At the HSE06 level, a free-standing 2D crystal of Bi1 Br6 V1 (uniaxial ε = +1% along the shortest lattice translation) shows a computed VBM–CBM gap of 2.33 eV.

At the PBE level, Ba2 O6 Sn1 Ti1 (Pmm2) (-1.2% (100) biaxial strain) shows a longest Ba–neighbour distance in the first coordination sphere of 2.981 Å and a lattice strain Δd/d0 of the (100) planes of 0.813 %.

According to LDA, Se4 Sn1 W1 (P2/m) has a cell volume per atom of 22.9 Å³ per atom.

According to optB86b-vdW, HfZr2N3 (I4/mmm) (+2% biaxial strain in the (100) plane) has a computed VBM–CBM gap of 0.00 eV.